Computed values

formula  symmetry  theory  result
KNiSe₂  R-3m  r2SCAN  mass density 4.76 g/cm^3; signed distance to the hull of all other phases (positive above) 116 meV per atom; cohesive energy 3.29 eV atom⁻¹; total density of states (TDOS) at EF 0.55 per eV per atom
Li₅Cu₂Si₂  P-3m1  r²SCAN+rVV10, from the optical spectrum  Drude plasma energy ħω_p 4.68 eV